DFT results

* polar orthorhombic Hf0.5Zr0.5O2 (space group 29) with cation-site Y at 12.5% and compensating O vacancies on 3.12% of the O sublattice, (001) film at -2% biaxial strain, one quasi-random Hf14Zr14Y4O62 cell, single domain, axis 1 the long one and 3 along the polarization as counted from fluorite: PBEsol (remark: not checked against measurements) elastic tensor component C11 374 GPa, elastic tensor component C22 384 GPa, elastic tensor component C33 407 GPa, elastic tensor component C23 151 GPa, elastic tensor component C13 135 GPa, elastic tensor component C12 188 GPa
* polar orthorhombic HfO2 (space group 29) with cation-site Bi at 6.25% and compensating O vacancies on 1.56% of the O sublattice, stress-free, one quasi-random Hf30Bi2O63 cell, single domain, axis 1 the long one and 3 along the polarization as counted from fluorite: PBEsol (remark: not checked against measurements) elastic tensor component C11 353 GPa, elastic tensor component C22 362 GPa, elastic tensor component C33 363 GPa, elastic tensor component C23 123 GPa, elastic tensor component C13 110 GPa, elastic tensor component C12 138 GPa
* wurtzite AlN with B on 4.17% of the cation sites, (0001) film at 0% biaxial strain, one quasi-random Al46B2N48 cell, single domain: r2SCAN (remark: not checked against measurements) elastic tensor component C11 414 GPa, elastic tensor component C12 139 GPa, elastic tensor component C13 107 GPa, elastic tensor component C33 392 GPa, elastic tensor component C44 125 GPa
* polar orthorhombic (Pca21) HfO2 with Y on 6.25% of the cation sites and compensating vacancies on 1.56% of the O sites, (111) film at +2% biaxial strain, one quasi-random Hf30Y2O63 cell, single domain, axis 1 the long one and 3 along the polarization as counted from fluorite: PBEsol (remark: not checked against measurements) elastic tensor component C11 292 GPa, elastic tensor component C22 361 GPa, elastic tensor component C33 362 GPa, elastic tensor component C23 111 GPa, elastic tensor component C13 81 GPa, elastic tensor component C12 107 GPa